DFT results

clean Si(001)-(2×1) surface, band of the twist of SiH2 bonded to C and Si (mixed with the rock of CH3 bonded to Si; one mode per cell) at the reacting site after the step SiH3CH3(g) → SiH2CH3* + H* (at the two atoms of one dimer (bare Si and bare Si)), A_cell = 2.4 nm²
functional: rev-vdW-DF2
remark: not checked against measurements; the product may have lower forms
IR intensity per cell with the field normal to the surface: 0.0 km/mol

SiO2(101) (α-cristobalite, 4.9 single silanols/nm²), band of the antisymmetric Hf-Cl stretch of Cl bonded to Hf (one mode per cell) at the reacting site after the step Ge-O-H* + HfCl4 → Ge-O-HfCl3* + HCl (earlier: GeCl4 binds at O-H and loses Cl as HCl, then H2O replaces the grafted group's Cl with OH, releasing HCl (three times)), A_cell = 1.6 nm²
functional: rev-vdW-DF2
remark: not checked against measurements; the product may have lower forms; less sure, as it couples to atoms that were held
IR intensity per cell with the field normal to the surface: 0.0 km/mol